{"formula": "La2MgAl", "sg": "Fm-3m", "xc": "r2SCAN", "unscreened intraband plasma energy [eV]": 2.33, "lowest plasmon frequency [eV]": 4.94, "photon-energy span of the clear window above the plasmon [eV]": 0.00, "Q_LSP (−ε′/ε″) at 633 nm": 0.12, "solar absorptance at zero transmittance [%]": 40, "visible light transmittance of a 10 nm film [%]": 19}
{"formula": "Pd3CuAu", "sg": "C2/c", "xc": "r2SCAN", "unscreened intraband plasma energy [eV]": 4.96, "smallest principal value of unscreened ħω_p [eV]": 3.88, "Q_LSP (−ε′/ε″) at 633 nm": 0.63, "solar absorptance at zero transmittance [%]": 32, "visible light transmittance of a 10 nm film [%]": 27, "spectral width of the indefinite-permittivity range [eV]": 0.00}
{"formula": "Ca2MgAu2", "sg": "P4/mbm", "xc": "r2SCAN", "unscreened intraband plasma energy [eV]": 4.99, "smallest principal value of unscreened ħω_p [eV]": 4.74, "lowest plasmon frequency [eV]": 8.97, "Q_LSP (−ε′/ε″) at 633 nm": 1.4, "solar absorptance at zero transmittance [%]": 27, "visible light transmittance of a 10 nm film [%]": 42}
{"formula": "BaPd4In6", "sg": "I-42m", "xc": "r2SCAN", "unscreened intraband plasma energy [eV]": 3.05, "smallest principal value of unscreened ħω_p [eV]": 2.85, "lowest plasmon frequency [eV]": 10.99, "Q_LSP (−ε′/ε″) at 633 nm": 0.01, "solar absorptance at zero transmittance [%]": 41, "visible light transmittance of a 10 nm film [%]": 20}
{"formula": "Sc4Ru2ZnGa", "sg": "R-3m", "xc": "r2SCAN", "unscreened intraband plasma energy [eV]": 4.33, "lowest plasmon frequency [eV]": 13.66, "solar absorptance at zero transmittance [%]": 45, "visible light transmittance of a 10 nm film [%]": 28, "spectral width of the indefinite-permittivity range [eV]": 0.00, "mean imaginary part of the interband dielectric function from 800 to 2500 nm": 31}
{"formula": "Ca3Zn2Sb4", "sg": "C2/m", "xc": "r2SCAN+rVV10", "unscreened intraband plasma energy [eV]": 1.81, "smallest principal value of unscreened ħω_p [eV]": 0.87, "lowest plasmon frequency [eV]": 13.72, "solar absorptance at zero transmittance [%]": 62, "visible light transmittance of a 10 nm film [%]": 29, "spectral width of the indefinite-permittivity range [eV]": 0.29}
{"formula": "Mg4Zn2In5", "sg": "P2/m", "xc": "r2SCAN", "unscreened intraband plasma energy [eV]": 7.49, "smallest principal value of unscreened ħω_p [eV]": 6.77, "lowest plasmon frequency [eV]": 11.58, "Q_LSP (−ε′/ε″) at 633 nm": 2.2, "solar absorptance at zero transmittance [%]": 13, "visible light transmittance of a 10 nm film [%]": 18}
{"formula": "Ir2AuSi4", "sg": "R-3m", "xc": "r2SCAN", "unscreened intraband plasma energy [eV]": 6.16, "smallest principal value of unscreened ħω_p [eV]": 3.97, "lowest plasmon frequency [eV]": 19.75, "Q_LSP (−ε′/ε″) at 633 nm": 0.25, "solar absorptance at zero transmittance [%]": 41, "visible light transmittance of a 10 nm film [%]": 38}
{"formula": "FeRuSi2", "sg": "P4/mmm", "xc": "r2SCAN", "unscreened intraband plasma energy [eV]": 4.38, "lowest plasmon frequency [eV]": 23.96, "solar absorptance at zero transmittance [%]": 50, "visible light transmittance of a 10 nm film [%]": 28, "mean imaginary part of the interband dielectric function from 800 to 2500 nm": 22}
{"formula": "Ta5CuS", "sg": "F-43m", "xc": "r2SCAN", "unscreened intraband plasma energy [eV]": 1.50, "lowest plasmon frequency [eV]": 21.47, "solar absorptance at zero transmittance [%]": 45, "visible light transmittance of a 10 nm film [%]": 21, "mean imaginary part of the interband dielectric function from 800 to 2500 nm": 39}
{"formula": "Y4ZnN3", "sg": "P6_3/mmc", "xc": "r2SCAN", "unscreened intraband plasma energy [eV]": 2.91, "smallest principal value of unscreened ħω_p [eV]": 1.17, "lowest plasmon frequency [eV]": 12.89, "solar absorptance at zero transmittance [%]": 55, "visible light transmittance of a 10 nm film [%]": 63, "spectral width of the indefinite-permittivity range [eV]": 0.21}
{"formula": "ScAgZnGa", "sg": "F-43m", "xc": "r2SCAN", "unscreened intraband plasma energy [eV]": 5.09, "lowest plasmon frequency [eV]": 12.81, "Q_LSP (−ε′/ε″) at 633 nm": 0.15, "solar absorptance at zero transmittance [%]": 44, "visible light transmittance of a 10 nm film [%]": 28, "mean imaginary part of the interband dielectric function from 800 to 2500 nm": 20}
{"formula": "Sc2Ni2Rh4P", "sg": "I4/mmm", "xc": "r2SCAN", "unscreened intraband plasma energy [eV]": 2.89, "smallest principal value of unscreened ħω_p [eV]": 2.48, "lowest plasmon frequency [eV]": 12.58, "Q_LSP (−ε′/ε″) at 633 nm": 0.06, "solar absorptance at zero transmittance [%]": 42, "visible light transmittance of a 10 nm film [%]": 20}
{"formula": "Sc4PtCu2Al", "sg": "R-3m", "xc": "r2SCAN", "unscreened intraband plasma energy [eV]": 3.87, "smallest principal value of unscreened ħω_p [eV]": 3.22, "lowest plasmon frequency [eV]": 13.33, "Q_LSP (−ε′/ε″) at 633 nm": 0.16, "solar absorptance at zero transmittance [%]": 44, "visible light transmittance of a 10 nm film [%]": 35}
{"formula": "YNiZn3", "sg": "P2_1/m", "xc": "r2SCAN", "unscreened intraband plasma energy [eV]": 4.45, "smallest principal value of unscreened ħω_p [eV]": 3.78, "lowest plasmon frequency [eV]": 13.57, "Q_LSP (−ε′/ε″) at 633 nm": 0.77, "solar absorptance at zero transmittance [%]": 31, "visible light transmittance of a 10 nm film [%]": 31}
{"formula": "Ba4CaInAl5", "sg": "P-6m2", "xc": "r2SCAN", "unscreened intraband plasma energy [eV]": 2.52, "lowest plasmon frequency [eV]": 10.14, "Q_LSP (−ε′/ε″) at 633 nm": 0.06, "solar absorptance at zero transmittance [%]": 46, "visible light transmittance of a 10 nm film [%]": 30, "spectral width of the indefinite-permittivity range [eV]": 0.00}
{"formula": "Pd2Zn6Al", "sg": "C2/m", "xc": "r2SCAN", "unscreened intraband plasma energy [eV]": 6.57, "smallest principal value of unscreened ħω_p [eV]": 6.23, "lowest plasmon frequency [eV]": 13.11, "Q_LSP (−ε′/ε″) at 633 nm": 0.40, "solar absorptance at zero transmittance [%]": 29, "visible light transmittance of a 10 nm film [%]": 20}
{"formula": "Y2MgCu2", "sg": "P4/mbm", "xc": "r2SCAN", "unscreened intraband plasma energy [eV]": 3.97, "lowest plasmon frequency [eV]": 12.62, "Q_LSP (−ε′/ε″) at 633 nm": 0.38, "solar absorptance at zero transmittance [%]": 35, "visible light transmittance of a 10 nm film [%]": 36, "spectral width of the indefinite-permittivity range [eV]": 0.00}
{"formula": "CaRuSi", "sg": "P4/nmm", "xc": "r2SCAN", "unscreened intraband plasma energy [eV]": 2.46, "smallest principal value of unscreened ħω_p [eV]": 1.47, "lowest plasmon frequency [eV]": 16.36, "onset of interband transitions [eV]": 0.42, "solar absorptance at zero transmittance [%]": 52, "visible light transmittance of a 10 nm film [%]": 34}
{"formula": "ThSi2", "sg": "I41/amd", "xc": "r2SCAN", "unscreened intraband plasma energy [eV]": 5.85, "smallest principal value of unscreened ħω_p [eV]": 5.50, "lowest plasmon frequency [eV]": 15.59, "Q_LSP (−ε′/ε″) at 633 nm": 0.82, "solar absorptance at zero transmittance [%]": 31, "visible light transmittance of a 10 nm film [%]": 28}
{"formula": "ordered Ta0.5Nb0.5Pt", "sg": "Cmmm", "xc": "r2SCAN", "unscreened intraband plasma energy [eV]": 6.47, "smallest principal value of unscreened ħω_p [eV]": 6.21, "lowest plasmon frequency [eV]": 13.86, "Q_LSP (−ε′/ε″) at 633 nm": 0.19, "solar absorptance at zero transmittance [%]": 37, "visible light transmittance of a 10 nm film [%]": 16}
{"formula": "BaLaPd8B2", "sg": "P6/mmm", "xc": "r2SCAN", "unscreened intraband plasma energy [eV]": 3.37, "smallest principal value of unscreened ħω_p [eV]": 2.59, "lowest plasmon frequency [eV]": 8.79, "solar absorptance at zero transmittance [%]": 45, "visible light transmittance of a 10 nm film [%]": 24, "spectral width of the indefinite-permittivity range [eV]": 0.00}
{"formula": "BaRhIn", "sg": "Pnma", "xc": "r2SCAN", "unscreened intraband plasma energy [eV]": 3.32, "smallest principal value of unscreened ħω_p [eV]": 3.04, "lowest plasmon frequency [eV]": 10.68, "Q_LSP (−ε′/ε″) at 633 nm": 0.21, "solar absorptance at zero transmittance [%]": 43, "visible light transmittance of a 10 nm film [%]": 26}
{"formula": "Rh4IrPt4", "sg": "I4/mmm", "xc": "r2SCAN", "unscreened intraband plasma energy [eV]": 7.39, "Q_LSP (−ε′/ε″) at 633 nm": 1.1, "solar absorptance at zero transmittance [%]": 18, "visible light transmittance of a 10 nm film [%]": 12, "spectral width of the indefinite-permittivity range [eV]": 0.00, "mean imaginary part of the interband dielectric function from 800 to 2500 nm": 62}
{"formula": "Ca2Zn3In", "sg": "Fmmm", "xc": "r2SCAN", "unscreened intraband plasma energy [eV]": 4.93, "smallest principal value of unscreened ħω_p [eV]": 4.40, "lowest plasmon frequency [eV]": 11.77, "Q_LSP (−ε′/ε″) at 633 nm": 1.4, "solar absorptance at zero transmittance [%]": 30, "visible light transmittance of a 10 nm film [%]": 43}
{"formula": "Pd7ZnP2Te2", "sg": "I4/mmm", "xc": "r2SCAN", "unscreened intraband plasma energy [eV]": 4.56, "smallest principal value of unscreened ħω_p [eV]": 2.75, "lowest plasmon frequency [eV]": 16.25, "Q_LSP (−ε′/ε″) at 633 nm": 0.54, "solar absorptance at zero transmittance [%]": 32, "visible light transmittance of a 10 nm film [%]": 22}
{"formula": "Ca6Bi2ON", "sg": "Fm-3m", "xc": "r2SCAN", "unscreened intraband plasma energy [eV]": 2.78, "lowest plasmon frequency [eV]": 6.94, "solar absorptance at zero transmittance [%]": 71, "visible light transmittance of a 10 nm film [%]": 77, "mean imaginary part of the interband dielectric function from 800 to 2500 nm": 6.3}
{"formula": "TaRu2Zn", "sg": "P4/mmm", "xc": "r2SCAN", "unscreened intraband plasma energy [eV]": 4.81, "smallest principal value of unscreened ħω_p [eV]": 4.27, "lowest plasmon frequency [eV]": 17.36, "solar absorptance at zero transmittance [%]": 46, "visible light transmittance of a 10 nm film [%]": 16, "spectral width of the indefinite-permittivity range [eV]": 0.00}
{"formula": "Ba2Ni2Zn", "sg": "Immm", "xc": "r2SCAN", "unscreened intraband plasma energy [eV]": 3.50, "smallest principal value of unscreened ħω_p [eV]": 2.22, "lowest plasmon frequency [eV]": 8.56, "Q_LSP (−ε′/ε″) at 633 nm": 0.18, "solar absorptance at zero transmittance [%]": 46, "visible light transmittance of a 10 nm film [%]": 33}
{"formula": "Ca2Cu4Zn3Ga", "sg": "P-4m2", "xc": "r2SCAN", "unscreened intraband plasma energy [eV]": 5.79, "smallest principal value of unscreened ħω_p [eV]": 4.75, "lowest plasmon frequency [eV]": 11.65, "Q_LSP (−ε′/ε″) at 633 nm": 2.0, "solar absorptance at zero transmittance [%]": 20, "visible light transmittance of a 10 nm film [%]": 36}
{"formula": "Sr2CaPd4Ga3", "sg": "P-4m2", "xc": "r2SCAN", "unscreened intraband plasma energy [eV]": 4.06, "smallest principal value of unscreened ħω_p [eV]": 3.63, "lowest plasmon frequency [eV]": 11.38, "Q_LSP (−ε′/ε″) at 633 nm": 0.76, "solar absorptance at zero transmittance [%]": 37, "visible light transmittance of a 10 nm film [%]": 43}
{"formula": "Sr3Au9Ga2", "sg": "Immm", "xc": "r2SCAN", "unscreened intraband plasma energy [eV]": 4.32, "smallest principal value of unscreened ħω_p [eV]": 3.83, "Q_LSP (−ε′/ε″) at 633 nm": 0.64, "solar absorptance at zero transmittance [%]": 33, "visible light transmittance of a 10 nm film [%]": 31, "spectral width of the indefinite-permittivity range [eV]": 0.00}